baria (BaO) (No. 194), put: acceptor, on: cation, density: 19, kelvin: 700, level: hse06-edges by py-sc-fermi, on r2SCAN's energies with HSE06's band edges -> log10 valence-band hole density (cm⁻³, T = 700 K) 15.8, EF − EV at 700 K 0.68 eV
Ag1 Al2 Na1 O4 (No. 164), put: acceptor, on: anion, density: 19, kelvin: 700, level: hse06-edges by py-sc-fermi, on r2SCAN+rVV10's energies with HSE06's band edges (remark: for the dopant alone) -> log10 valence-band hole density (cm⁻³, T = 700 K) 15.6, EF − EV at 700 K 0.88 eV